Simulation summary

With r2SCAN+rVV10, we obtain for SrCaHf2O6 (Pmc2_1, no. 26) a reciprocal of the direction-averaged inverse hole effective mass of 0.932 mₑ. Calculations on ZnInAlSe3S (P1, no. 1) with DFT-PBEsol yield a reciprocal of the direction-averaged inverse hole effective mass of 0.345 mₑ, a G_Hill of 21.74 GPa, a polycrystalline Young's modulus (Hill) of 54.88 GPa, a highest phonon frequency at q = 0 for the cell used in the calculation of 411.8 cm-1, an energy relative to the composition-weighted average of ZnInAlS4 and ZnInAlSe4 in their I-4 forms of 2.698 meV per atom and a Poisson's ratio νH in the Hill approximation of 0.262. Calculations on Cs2MgGeTe4 (I-42m, no. 121) with DFT-r2SCAN yield a reciprocal of the direction-averaged inverse hole effective mass of 0.586 mₑ. Calculations on ScGe2NbO8 (I-4, no. 82) with DFT-r2SCAN (remark: doubtful) yield a reciprocal of the direction-averaged inverse hole effective mass of 1.581 mₑ.